First-principles data

Formula  Space group  System  Functional  Remark  Result
Al11Ti5(114) slab  P4mm  -  RPBE  on the second side of (114), next to Al and Ti  dissociation barrier of adsorbed N2 (RPBE) 0.39 eV; RPBE energy of the N2 dissociation transition state relative to the gas-phase molecule and clean surface -0.447 eV; RPBE dissociative adsorption energy of N2 (adjacent fragments) -2.88 eV
Ga4ZnNi(110) slab  I4/mcm  no spin  RPBE  -  surface energy σ 0.6 J m-2
Sr4Mg3Ga5  P63/mmc  -  r²SCAN+rVV10  -  G 28 GPa; elastic modulus 68 GPa
Cu6BaAs2  P4/mmm  -  PBEsol  -  magnetization M 0.0 μ_B/atom